DFT results

ordered TiSi$_{0.75}$Ge$_{0.25}$ (P2/m, No. 10), uniaxially strained by +3% along [100] | PET-OMAD-S (machine-learned potential) | E$_{strain}$: 1.575 meV atom⁻¹ | uniaxial normal stress (compression negative): 1.485 GPa